Computed values

According to GGA-PBE, SiO2 [Fd-3m] has an a of 7.465 Å, a ρ of 1.919 g cm⁻³, an avg. NN distance rNN of 1.616 Å, a min. O–1NN distance of 1.616 Å and a largest O–ligand distance in the first coordination shell of 1.616 Å. Experimentally, it has a = 7.16 Å (α-cristobalite (cubic), high-temperature cubic form) and a density of 2.19 g/cm³ (β-cristobalite).